Computed values

| Crystal | Case | Method | Remark | Result |
|---|---|---|---|---|
| gallium nitride | Pt_Ga center, net spin moment: 3 μB for charge 0, 2 μB for charge -1 | r²SCAN | the carrier changes its orbital on the way; from an extrapolated curve; such barriers missed their lab check, and real ones can be far lower | classical thermal barrier for electron capture from the 1D configuration-coordinate model, starting charge state 0 0.01 eV |
| hydroxyl-covered monoclinic HfO2(-111) with OH densities of 2.3 nm⁻² (terminal) and 2.3 nm⁻² (bridging) | surface O atom (bonded to H and Hf, and to Mo of the adsorbate; donating an H bond to O; 0.1 Å above the adsorbate-free surface's top heavy atom) beside intact adsorbed MoF6, adsorbed at a surface density of 0.76 × 10¹⁴ per cm² | PBEsol ΔSCF on r2SCAN+rVV10 geometries | its lab check passed, but had no case like this; partly dissociated, with a bond stretched by over 18% | BE(O 1s) relative to E_vac of the surface prior to adsorption (single-line experimental calibration) 537.07 eV; ΔBE(O 1s) vs. the substrate peak 1.72 eV |
| second transition state in the aqueous cleavage of the Ti-N bond of TiF3-NH2 (a cluster model of the oxidised surface of a nitride of Ti) by HF with H3O⁺ | 3 further explicit waters, etchant at 1 mol/L, its parts already together, a path on which the metal first binds the new group; at this point: Ti-N breaks and H transfer | ωB97M-V/SMD//B3LYP-D4 | - | WBI of the Ti–N bond to the leaving group 0.12; net atomic charge of the titanium centre from intrinsic atomic orbitals 1.68 e; IAO charge on the leaving N -0.84 e |
| bare Cu(111) | surface Cu atom (bonded to 9 Cu, and to Al of the adsorbate; 0.1 Å below the adsorbate-free surface's top heavy atom) beside intact adsorbed AlF3, coverage 1.14 per nm² | RPBE ΔSCF on r2SCAN+rVV10 geometries | its lab check passed, but had no case like this | Cu 2p3/2 core-level binding energy (CLBE, Fermi-level reference, aligned to one measured peak) 932.91 eV; ΔBE(Cu 2p3/2) vs. the substrate peak 0.10 eV |